SiO2 in P3121, no. 152, α-quartz, uniaxial compression along [10-10], all other stress components relaxed | DFT-PBEsol | true stress in compression at 0.8% strain 0.56 GPa | true stress in compression at 2% strain 1.40 GPa | true stress in compression at 4% strain 2.91 GPa | true stress in compression at 6% strain 4.58 GPa | true stress in compression at 8% strain 6.39 GPa | true stress in compression at 10% strain 8.37 GPa